- theta-Al2O3 (space group C2/m), N on O's site next to a vacancy of Al, charge -1, spin 1/2, on the Al site with 4 O at a mean 1.77 Å and the O site with 3 Al at a mean 1.79 Å, about C1 symmetry, nucleus: Al with 5 O at 1.79 to 2.06 Å, part of the defect, 4.82 Å from the atom with the most spin: PBEsol on HSE06 geometries (remark: this charge is never the stable one) quadrupole coupling eQVzz/h of ²⁷Al -13.0 MHz, net spin on the atom (in its Voronoi cell) 0.000 electrons
- aluminum nitride, C substituting for N next to Ti substituting for Al, charge -1, spin 1/2, about Cs symmetry, nucleus: Al with 3 N at 1.91 to 1.92 Å and 1 C at 1.92 Å, 3.0 Å from the atom with the most spin: r²SCAN on HSE06 geometries quadrupole coupling eQVzz/h of ²⁷Al -5.05 MHz, net spin on the atom (in its Voronoi cell) -0.001 electrons